Computed values

ZnAs2O4 (P42/mbc) by a calculation of effective masses (r²SCAN on HSE06's structure, without spin-orbit coupling) → splitting between the top two valence bands at the VBM 0.00 eV